Simulation summary

| compound | symmetry | case | experiment | method | remark | result |
|---|---|---|---|---|---|---|
| ordered Mo1.5W0.5N | Pmm2 | - | - | GGA-PBEsol | - | lowest zone-centre optic mode frequency (negative when imaginary) 133.8 1/cm |
| intermetallic ScAgZnAl | F-43m | - | - | r²SCAN | without LO-TO splitting | highest-frequency Γ mode without LO–TO splitting 243 1/cm |
| RuPSe | P2_1/c | (001)-plane biaxial strain: +2.25%, cell clamped out of plane | - | PET-OMat-S (machine-learned potential) | - | lowest zone-centre optic mode frequency (negative when imaginary) 123.8 1/cm |
| TiS | P-62m | - | - | HSE | - | lowest zone-centre optic mode frequency (negative when imaginary) 102.7 1/cm |
| CaF2 | Fm-3m | - | formation enthalpy = -1219.6 kJ/mol (fluorite, 298.15 K) | r²SCAN | - | formation energy -4.3 eV per atom |
| niobium sulfide NbS2 | R-3m | pressurized to 1 GPa | - | rVV10 | - | cell volume per atom 20 Å3/atom |
| lutetium gallium oxide LuGaO3 | R32 | - | - | DFT-LDA | - | cell volume per atom 11 Å3/atom |
| Cs2Rb2Li2BiSb | Pm | - | - | SevenNet-l3i5+D3(BJ) (machine-learned potential) | doubtful: it relaxed to a cell whose proportions differ from the given one's by over 8% | formation energy -0.4 eV per atom |